Computed values

We ran r²SCAN+rVV10 on GaHSe (space group Cm) and found that its DOS-weighted average of E − E_VBM over occupied Se 4p states is -2.62 eV.
We ran r²SCAN+U+rVV10 on Ni3O(OH)4 (space group P-3m1) and found that its ΔE_hull is 17 meV per atom and its mass density is 4.57 g/cm³.
When VWP2 (space group Pmc21) is calculated with r2SCAN meta-GGA, the plasma energy ħω_p is 2.17 eV, the RMS Fermi velocity is 2.32 ×10⁵ m/s, the λ × ρ0 is 25.5 ×10⁻¹⁶ Ω m², the ħω_p,min is 1.74 eV, the highest plasma frequency ωp in any direction is 2.58 eV and the figure of merit ρλ along the optimal transport axis is 18.1 ×10⁻¹⁶ Ω m².
When SrMnFeC2 (space group I-4m2) is calculated with r2SCAN meta-GGA, the compression modulus is 92 GPa.